First-principles data

## molybdenum (100) (clean starting surface, added fluorine coverage 10.1 nm⁻²), recoil ejection of F from the surface, kick along the outward normal to the F atom, which has 2 F-Mo bonds to the surface and is outermost, 0.79 nm² cell at 0 K, one trajectory after a recoil of 5.968 eV
r²SCAN molecular dynamics results
magnetic moment from the spin density inside the F's atomic spheres at a simulation time of 7.12 fs: 0.00 Bohr magnetons
magnetic moment from the spin density inside the F's atomic spheres at a simulation time of 15.32 fs: 0.00 Bohr magnetons
magnetic moment from the spin density inside the F's atomic spheres at a simulation time of 23.57 fs: 0.00 Bohr magnetons
magnetic moment from the spin density inside the F's atomic spheres at a simulation time of 35.72 fs: 0.32 Bohr magnetons
magnetic moment from the spin density inside the F's atomic spheres at a simulation time of 50.2 fs: 0.45 Bohr magnetons
magnetic moment from the spin density inside the F's atomic spheres at a simulation time of 63.61 fs: 0.52 Bohr magnetons